Calculated properties

formula	space group	case	method	result
mitrofanovite Pt3Te4	R-3m	Rh replacing Pt (next to 3 Pt and 3 Te), dopant: Rh, 8.33%	WC	density of states within about 0.4 eV of the Fermi level 0.368 states/eV per atom
IrCo5	P-62m	Fe replacing Co (next to 9 Co and 3 Ir), 1/30 substitution	r²SCAN+rVV10	density of states within about 0.4 eV of the Fermi level 0.824 states/eV per atom; spin polarisation near the Fermi level -63.12 %; net spin moment of the cell 59.84 μB; largest spin moment on one atom 2.987 μB